Simulation summary

r2SCAN run on Ni2NbSi2 in No. 139 (remark: without LO-TO splitting) finished: highest Γ-point phonon frequency = 549 cm-1
PBEsol run on Be2Si2PAs3 in No. 5 finished: lowest optical phonon frequency at Γ (imaginary shown as negative) = 124.4 cm-1
PET-MAD-S 1.6 (machine-learned potential) run on CdKCl2Br in No. 123 (remark: without LO-TO splitting) finished: highest Γ-point phonon frequency = 256 cm-1
HSE06 run on Cd3ZnHg2Se6 in No. 1 finished: volume per atom = 28 Å³ per atom
HSE03 run on Al4InAsSb4 in No. 160 finished: calculated direct band gap = 0.387 eV
r2SCAN run on PtSrGe3 in No. 107, +1.2% uniaxial strain along [001] (remark: without LO-TO splitting) finished: highest Γ-point phonon frequency = 226 cm-1
SCAN run on CdPb2STe2 in No. 164 finished: calculated E_gap = 0.5 eV
TM run on Al2In3N2As3 in No. 160 finished: calculated E_gap = 0.0 eV
PBEsol run on ScYLa2O6 in No. 1 finished: volume per atom = 15 Å³ per atom
PET-MAD-S 1.6 (machine-learned potential) run on Sn2Cu2Pt in No. 187 (remark: without LO-TO splitting) finished: highest Γ-point phonon frequency = 221 cm-1
PBEsol run on InCdTlCl6 in No. 149 finished: formation energy from the elements = -1.1 eV atom⁻¹
r2SCAN run on Al5PSb4 in No. 82 finished: calculated direct band gap = 1.869 eV
SG4 run on Al3IrCa in No. 107 finished: DOS near E_F (about ±0.2 eV) = 0.539 states/eV per atom
HSEsol run on Al2Zn2CaBa in No. 164 finished: calculated E_gap = 0.0 eV
r2SCAN run on Sr2Mg3CdIn2Sn2 in C2 finished: volume per atom = 28 Å³ per atom
r2SCAN run on BiZn2Pb2SbF2 in No. 99 finished: volume per atom = 22 Å³ per atom
PBEsol run on magnesium orthosilicate in No. 70 finished: calculated direct band gap = 4.258 eV [experiment: Mg2SiO4 (forsterite, Pnma): band gap 8.7 eV (300 K, normal-incidence specular reflectance)]
PET-OMat-S (machine-learned potential) run on Mg3SSe2 in No. 71, +2% biaxial strain in the (001) plane, other dimensions held finished: total energy per atom referenced to zero strain = 7.406 meV per atom, average in-plane normal stress (+ tensile, − compressive) = 2.904 GPa
SevenNet-l3i5+D3(BJ) (machine-learned potential) run on LiNbOsSn in F-43m finished: formation energy from the elements = -0.3 eV atom⁻¹
HSE06 run on Au2VNb in No. 123, +1.5% biaxial strain in the (110) plane, other dimensions held finished: DOS near E_F (about ±0.2 eV) = 0.630 states/eV per atom, Fermi velocity averaged over the Fermi surface = 4.612 10⁵ m/s, total energy per atom referenced to zero strain = 8.153 meV per atom, average in-plane normal stress (+ tensile, − compressive) = 5.553 GPa
HSE06 run on SnGe2Si5 in Pmm2, -3.6% biaxial strain in the (100) plane, other dimensions held finished: calculated direct band gap = 0.345 eV
PBEsol run on GaRu4Sr2GeAs2 in No. 38 (remark: doubtful: it relaxed to a cell whose proportions differ from the given one's by over 8%) finished: calculated E_gap = 0.0 eV
PBEsol run on BaSrSi in No. 131 finished: bulk modulus B_0 = 25 GPa
HSE06 run on Zn3HfIn2 in No. 123 finished: lowest optical phonon frequency at Γ (imaginary shown as negative) = 47.71 cm-1